{"formula": "La2Ti2Ta2N5", "sg": "R-3m, No. 166", "xc": "r²SCAN", "volume [Å³ per atom]": 13.0}
{"formula": "ytterbium difluoride (YbF2)", "sg": "Fm-3m, No. 225", "case": "no spin", "xc": "r²SCANh", "computed band gap [eV]": 0.66}
{"formula": "Cs2LiSiS4", "sg": "C2/m, No. 12", "xc": "r²SCAN", "formation energy [eV per atom]": -1.25}
{"formula": "InGePN4", "sg": "I-4", "xc": "r²SCAN", "formation energy [eV per atom]": -0.34}
{"formula": "TlAu3I4", "sg": "P-1, No. 2", "xc": "r²SCAN+rVV10", "volume [Å³ per atom]": 33.8}
{"formula": "Rb2NaAgSe2", "sg": "P-6m2, No. 187", "xc": "HSE06", "computed band gap [eV]": 1.55}
{"formula": "La2Au2Cd", "sg": "P4/mbm", "xc": "r²SCAN", "volume [Å³ per atom]": 26.7}
{"formula": "Li2CoH5", "sg": "Cmcm, No. 63", "xc": "PBE", "density [g/cm³]": 2.48, "energy above competing phases [meV/atom]": 18, "cohesive energy [eV/atom]": 2.70}
{"formula": "AgBaLaTe3", "sg": "Cmcm, No. 63", "xc": "HSE06", "computed band gap [eV]": 1.57}
{"formula": "ScAlO", "sg": "P4/nmm, No. 129", "xc": "PBE", "magnetic moment [μB per atom]": 0.00}
{"formula": "NaIrS2", "sg": "R-3m, No. 166", "xc": "TASK", "computed excess of the least direct gap over the band gap in TASK [eV]": 0.08}
{"formula": "ZnBe2N2", "sg": "I4/mmm", "xc": "HSE06", "computed band gap [eV]": 3.00}